SCAN+rVV10 gives hexagonal ZrNbAlC in P-6m2, hexagonal an electronic density of states near the Fermi level (within about 0.2 eV) of 0.376 states/eV per atom.